First-principles data

- baddeleyite-type hafnium(IV) oxide, ruthenium interstitial, M$_{tot}$ = 1 μ_B at q = -1, M$_{tot}$ = 0 μ_B at q = -2: HSE06 hybrid DFT (remark: one charge is never the lowest (negative U); the host also self-traps holes; such energies were too low in their lab check) classical (Franck-Condon) emission energy for radiative hole capture at charge -2 3.77 eV, vertical hole photoionization energy of the defect in charge state -1 5.69 eV
- RhH(PF$_3$)(a) → Rh(PF$_3$)(a) + H(a) on the Rh(111) facet: harmonic transition-state theory on rev-vdW-DF2 (remark: this method missed its lab check on barriers) log10 of the reverse rate coefficient in s⁻¹ per surface site at 300 °C, for unit coverages of the reacting species 13.1
- a free-standing (11-20) film of 6 cation layers cut from α (corundum, R-3c) Al2O3, indexed on a 4.8 × 4.8 × 13.0 Å cell, with 5 H2O taken up on each face per 36 Å² cell: r2SCAN+rVV10 (remark: this method missed its lab check) surface formation energy (mean of both faces, relative to the crystal and free H2O at 0 K) -0.84 J/m^2, binding energy per adsorbed H$_2$O relative to the pristine film (negative for favorable binding) -1.495 eV
- β-trisilicon tetranitride [P6$_3$/m, hexagonal], carbon replacing silicon adjacent to oxygen replacing nitrogen, charge -2, spin 1/2, on the N site with 3 Si at a mean 1.74 Å, about C1 symmetry, nucleus: Si with 4 N at 1.74 to 1.76 Å, 2.92 Å from the atom with the most spin: r2SCAN on HSE06 geometries Voronoi spin population of the atom 0.019 electrons
- Mg and Ge co-doped wurtzite GaN (12.5% and 12.5% of cation sites, respectively), single-domain, fully relaxed Ga$_{36}$Mg$_6$Ge$_6$N$_{48}$ supercell, one special quasi-random structure: r2SCAN+rVV10 (remark: this method missed its lab check) d$_{33}$ 3.2 pm/V, d$_{31}$ -1.6 pm/V, d$_{15}$ -3.4 pm/V, d33,f (clamped film, along c) 2.39 pm/V
- amorphous In-Ga-Zn-O (In:Ga:Zn = 10:1:1), In atom (bonded to 5 O at 2.05 to 2.27 Å), melt-quench model no. 1, without defects: r2SCAN meta-GGA (remark: such values missed their lab check, which had only other elements; a learned potential made the glass; the sign means little, as η is near 1) C_Q(¹¹⁵In) -181 MHz, EFG tensor asymmetry 0.95
- gaseous SiOCl2, name: dichlorooxosilicon: r2SCAN-D4//ωB97X-D3(BJ) (remark: not checked against measurements) vertical electron affinity (VEA) 0.42 eV, adiabatic electron affinity 1.95 eV, vertical photodetachment energy of the anion 3.13 eV
- the reaction Al(C2H5)3* → Al(C2H5)2* + C2H5* on Al/Co-terminated CoAl(110): RPBE//rev-vdW-DF2 (remark: no saddle, as the path falls straight to the products) E$_{max}$(proposed path) − E(adsorbed reactant) 0.09 eV, E$_a$,app along the proposed path (gas-phase reactant as reference) -0.16 eV
- amorphous phase of InGaZnO$_4$ (3 K/ps quench), H atom (neighbours In at 1.97 Å (which has 5 O), In at 2.03 Å (6 O); nearest O at 2.55 and 2.55 Å) at an O vacancy holding two H (charge 0; as two H on metals; the missing O was bonded to 3 In and 1 Zn; nearest metals Zn at 1.9 Å, In at 2.2 Å, In at 2.2 Å, In at 2.3 Å and Ga at 3.1 Å): LAK on r2SCAN geometries (remark: such values missed their lab check, which had only other elements; a learned potential made the glass) quadrupolar coupling C_Q(²H) 0.048 MHz, EFG tensor asymmetry 0.20
- copper dialuminide [I4/mcm, tetragonal], freestanding (110) thin film (t = 0.57 nm), ordered nitrogen adsorption at 4.9 atoms/nm² on the upper face of a slab of 5 atomic planes, each side ending in Al initially 1.35 Å from the Al plane beneath, conduction along [001] at 300 K: r2SCAN meta-GGA (remark: not checked against measurements) ballistic Landauer conductance per unit width at μ − E$_F$ = -0.2 eV 2.49 G₀/nm, ballistic Landauer conductance per unit width at μ − E$_F$ = -0.1 eV 3.28 G₀/nm, ballistic Landauer conductance per unit width at μ − E$_F$ = +0.1 eV 4.06 G₀/nm, ballistic Landauer conductance per unit width at μ − E$_F$ = +0.2 eV 3.67 G₀/nm
- rhombohedral lanthanum aluminium oxide, magnesium replacing aluminum, most stable configuration of each charge state: DD-r2SCAN (remark: rough, as the host's stress is far from linear; not checked against measurements) V$_{rel}$ (q = +1, E$_F$ = VBM) 8.6 Å³, ΔV$_{rel}$ (q = +1, E$_F$ = E$_C$) 7.2 Å³
- the reaction CCHCHC* → 2 CHC* on Ru(10-11): RPBE//rev-vdW-DF2 activation energy from the adsorbed reactant 1.53 eV